First-principles data

DFT-HSE06 gives Ta3W2Zr (P4/mmm) (+1% uniaxial strain parallel to [001]) a lowest Γ-point phonon frequency excluding acoustic modes (imaginary reported as negative) of 49.40 cm⁻¹.
DFT-r2SCAN gives CsSrInBr6 (P312) (on the lattice of CsSrInCl6) a lowest Γ-point phonon frequency excluding acoustic modes (imaginary reported as negative) of -31.07 cm⁻¹, a mean high-frequency relative permittivity of 2.949, a mean long-wavelength refractive index of 1.717 and an extraordinary minus ordinary refractive index of -0.051.
GFN1-xTB (tight binding) gives Si (Ia-3) a lowest Γ-point phonon frequency excluding acoustic modes (imaginary reported as negative) of 140.5 cm⁻¹.
DFT-r2SCAN predicts that AgCo2Ti2 (Immm) (remark: doubtful) has a lowest Γ-point phonon frequency excluding acoustic modes (imaginary reported as negative) of 86.79 cm⁻¹.